formula  space group  case  theory  remark  result
free pair of neutral oxygen and molybdenum atoms  -  lowest-lying state found, classical elastic scattering, repulsive part of the interaction, vs. relative kinetic energy  scalar-relativistic ωB97M-V  not checked against measurements  diffusion cross section at 100 eV 2.48 Å²; diffusion cross section at 300 eV 1.57 Å²; diffusion cross section at 1000 eV 0.797 Å²; diffusion cross section at 3000 eV 0.359 Å²
beta-Si3N4  P63/m  Zn on Si's site, net spin 1 μB at charge +1 and 2 μB at charge 0  HSE06 + one-dimensional multiphonon theory  the spin is unsure; a lower electronic state was found; one vibration describes it poorly; other routes probably dominate; such values missed their lab check badly, and real capture can be far faster  direct NMP electron capture cross section, 300 K, charge state +1 2e-20 cm²; direct NMP electron capture cross section, 150 K, charge state +1 3.1e-20 cm²; direct NMP electron capture cross section, 450 K, charge state +1 2.1e-20 cm²; Cn (300 K, direct multiphonon capture, defect charge q = +1 before capture) 2.7e-13 cm³/s; Ea of the electron capture cross section around 300 K, defect initially in charge state +1 -0.01 eV
wurtzite-structure AlN containing 16.7 at.% calcium and 16.7 at.% germanium relative to total cations  -  zero external stress, random alloy modelled by one Al32Ca8Ge8N48 SQS, no domain walls  r2SCAN+rVV10  this method missed its lab check  piezoelectric tensor component d33 5.7 pm/V; piezoelectric tensor component d31 -2.6 pm/V; piezoelectric tensor component d15 -4.1 pm/V; d33,f piezo coefficient of a clamped thin film (c-axis direction) 3.94 pm/V
elementary step CH3OH* → CH2OH* + H* on Si-terminated MoSi2(10-11) (hexagonal phase)  -  -  harmonic transition-state theory on RPBE//rev-vdW-DF2  -  log10(k1/s⁻¹), forward step, T = 200 °C -3.5; log10(k1/s⁻¹), forward step, T = 300 °C -0.8; log10(k1/s⁻¹), forward step, T = 400 °C 1.0; log10 γ at 300 °C, γ = reaction probability per gas-surface collision -17.4
H12Si108 model of a-Si:H with 10% H  -  reaction Si-Si + H2 → Si-H + H-Si of one molecule with one Si-Si bond, at one 2.43 Å bond picked for a low product, with the attacked Si bonded to 4 Si, and the leaving Si to 4 Si at angles of 62°, 91° and 119° to the bond  r2SCAN on r2SCAN+rVV10 geometries  not checked against measurements; a learned potential made the glass; some cells of the glass have a lower form  initial-state energy (molecule next to the bond) referenced to the free gas and the bare glass 0.31 eV
free-standing (010) slab of monoclinic (P21/c) ZrO2 with 6 cation layers  -  O adatoms bound as peroxide, 1 per 27 Å² on each surface  r2SCAN+rVV10  not checked against measurements  cation layer 1–2 spacing (surface layer = 1, avg. of both sides) 2.393 Å; cation layer 2–3 spacing (surface layer = 1, avg. of both sides) 2.663 Å; cation layer 3–4 spacing (surface layer = 1, avg. of both sides) 2.600 Å
reaction Al(CH3CH(CH2)CH3)F2* → AlF2* + CH3CH(CH2)CH3* on Al/Co-terminated CoAl(110)  -  -  rev-vdW-DF2  this method missed its lab check; an earlier saddle may be higher; no saddle was found on the path  Ea along the proposed path (from the adsorbed reactant) 0.12 eV; E_max(proposed path) − E(gas-phase reactant) -1.78 eV
Br loss from MoOBr⁺ to give MoO⁺ in the gas phase  -  -  ωB97M-V//ωB97X-D3(BJ)  not checked against measurements; a ground state's spin is unsure  D(0 K) 3.40 eV